Relaxed structures from a DFT study of interstitial P in In3AlAs4 (P-43m)

They can include metastable forms and reference structures, such as a clean host or a free molecule. Learned potentials proposed many of the starting structures, and made any amorphous part.

A periodic cell (Al6As24In18P, charge -1), relaxed in r2SCAN+rVV10 with forces of up to 0.18 eV/Å left:
49
Lattice="-5.9727 -5.9727 5.9727 -5.9727 5.9727 5.9727 -5.9727 0 -11.9455" pbc="T T T"
In -8.798 0.033 -9.019
As -7.319 1.52 -7.409
In -8.838 -2.805 -6.078
Al -11.873 0.048 -5.993
Al -5.859 0.122 -5.979
In -8.92 2.97 -5.944
As -13.28 -1.421 -4.599
As -7.289 -1.259 -4.586
As -10.491 1.456 -4.509
As -11.295 -5.387 -4.121
P -9.627 -3.645 -3.911
In -6.067 -2.934 -2.968
In -14.809 -0.022 -2.977
In -8.929 0.003 -2.975
In -2.982 -0.01 -3.032
In -11.921 3.064 -3
In -11.827 -2.815 -2.944
As -4.537 -1.429 -1.452
As -13.322 1.468 -1.417
As -7.37 1.452 -1.418
As -10.491 -1.26 -1.28
As -10.463 4.514 -1.337
In -8.9 -2.934 -0.02
Al -5.913 0.027 -0.022
Al -11.918 0.12 0.117
In -8.961 2.925 0.066
As -10.446 -4.444 1.446
As -13.36 -1.39 1.438
As -7.342 -1.388 1.413
As -4.452 1.413 1.39
As -7.379 4.51 1.432
As -10.505 1.47 1.579
In -5.908 -2.949 2.946
In -5.91 2.941 2.916
In -11.928 -2.938 3.012
In -14.896 -0.03 3.032
In -8.918 -0.033 3.016
As -7.366 -4.541 4.433
As -4.487 -1.343 4.467
As -7.354 1.432 4.512
As -10.464 -1.437 4.594
As -13.307 1.399 4.634
Al -6.036 5.795 5.738
In -8.865 -3.021 5.95
In -9.039 2.878 5.91
Al -11.891 -0.017 6.041
As -7.479 4.411 7.287
As -10.47 1.367 7.462
As -10.427 -1.514 10.418

A periodic cell (Al6As24In18P, atomic moments summing to 0.5 μB), relaxed in r2SCAN+rVV10 with forces of up to 0.20 eV/Å left:
49
Lattice="-5.9727 -5.9727 5.9727 -5.9727 5.9727 5.9727 -5.9727 0 -11.9455" pbc="T T T"
In -8.863 0.002 -9.003
As -10.471 -1.385 -7.429
As -7.358 1.507 -7.412
In -8.852 -2.867 -6.039
Al -11.887 0.032 -5.977
Al -5.871 0.102 -6.011
In -8.953 2.993 -5.945
As -13.289 -1.434 -4.569
As -7.29 -1.301 -4.602
As -10.493 1.446 -4.514
As -11.378 -5.442 -4.089
P -9.776 -3.802 -3.915
In -2.965 0.004 -3.054
In -5.965 -2.892 -2.993
In -14.823 -0.014 -2.974
In -8.88 0.035 -3.003
In -11.946 3.042 -3.021
In -11.873 -2.744 -2.808
As -4.5 -1.394 -1.449
As -13.32 1.459 -1.412
As -7.339 1.467 -1.442
As -10.455 4.562 -1.441
As -10.421 -1.23 -1.281
In -8.884 -2.936 -0.003
Al -5.91 0.033 -0.024
In -8.955 2.956 -0.007
Al -11.905 0.121 0.107
As -10.452 -4.466 1.408
As -13.353 -1.383 1.429
As -7.324 -1.388 1.415
As -4.473 1.422 1.41
As -7.385 4.513 1.404
As -10.472 1.485 1.532
In -5.933 2.96 2.925
In -5.909 -2.953 2.956
In -11.896 -2.938 2.982
In -8.893 -0.012 2.994
In -14.704 0.032 3.151
As -7.391 -4.52 4.44
As -7.346 1.428 4.521
As -10.44 -1.429 4.561
As -13.184 1.49 4.672
Al -6.135 5.764 5.725
In -9.067 2.846 5.891
In -8.89 -3.014 5.968
Al -11.855 -0.042 6.039
As -7.543 4.38 7.291
As -10.479 1.361 7.472
As -10.456 -1.483 10.435

A periodic cell (Al6As24In18P, charge +2, atomic moments summing to 0.5 μB), relaxed in r2SCAN+rVV10 with forces of up to 0.31 eV/Å left:
49
Lattice="-5.9727 -5.9727 5.9727 -5.9727 5.9727 5.9727 -5.9727 0 -11.9455" pbc="T T T"
In -8.933 0.013 -8.981
As -10.489 -1.441 -7.421
As -7.402 1.406 -7.387
In -8.866 -2.961 -6.005
Al -11.913 0.004 -5.999
Al -5.972 -0.003 -5.952
In -8.957 2.96 -5.967
Al -11.943 5.83 -5.973
As -13.358 -1.457 -4.551
As -10.505 1.41 -4.55
As -10.442 -4.56 -4.528
As -7.383 -1.421 -4.515
As -4.543 1.437 -4.548
As -13.386 4.502 -4.529
In -3.099 -0.142 -3.072
In -8.934 0.027 -2.994
In -11.932 2.952 -3.008
In -14.967 0.014 -2.949
In -11.903 -2.95 -2.802
As -13.344 1.396 -1.451
As -4.557 -1.463 -1.39
As -10.444 -1.37 -1.374
As -7.397 1.456 -1.444
As -10.566 4.51 -1.412
In -8.941 -3.007 0.009
Al -11.925 0.019 0.025
Al -5.992 0.011 -0.026
In -8.953 2.991 -0.005
As -13.379 -1.432 1.401
As -7.409 -1.413 1.398
As -4.564 1.395 1.434
As -10.503 1.454 1.434
As -7.369 4.527 1.423
In -5.93 -2.942 2.894
In -11.955 -2.983 2.964
In -8.934 0.027 2.951
In -11.94 2.978 2.989
In -5.982 2.953 2.987
In -14.856 -0.139 3.105
As -7.406 -4.559 4.456
As -10.546 -1.368 4.466
As -13.372 1.431 4.543
As -7.394 1.407 4.54
As -4.525 4.489 4.521
In -9.139 -2.964 5.934
Al -11.947 0.004 5.965
In -8.938 2.955 5.962
P -6.254 -3.465 6.248
As -10.491 1.404 7.384
